First-principles data

Within HSE06, W_Hf in monoclinic HfO2 [P2_1/c, monoclinic] (charge +1, spin 1/2, about C1 symmetry, nucleus: W with 7 O at 1.91 to 2.21 Å, part of the defect and with the most spin) (remark: transition-metal guests' couplings missed their lab check; much of the isotropic part may be the PAW potential's error; the PAW potential made test molecules' isotropic parts too large; the orbital term is left out, and may be large; the isotropic part lacks core polarization; in a test radical the isotropic part was over 25% off the all-electron value) is found to have a ¹⁸³W hyperfine tensor principal value of smallest magnitude of -99.8 MHz, a ¹⁸³W A-tensor principal component with the second-largest absolute value of -197 MHz and a tungsten-183 hyperfine interaction tensor eigenvalue of greatest magnitude of -228 MHz.